Computed values

Q: What does r2SCAN+rVV10 give for 4-atom Al cluster on a free-standing MoS2 monolayer with 1/16 of the top-layer S atoms removed (energetically preferred 3D or upright adsorption geometry)?
A: The d_min(Al-Al) in the cluster is 2.57 Å, the shortest distance to a surface S atom is 2.38 Å, the total Bader charge of the cluster is 2.64 e, the μ_spin(cluster), Hirshfeld is 0.0 μ_B and the E_adh (vs. isolated cluster at its as-adsorbed geometry, positive if bound) is 5.74 eV.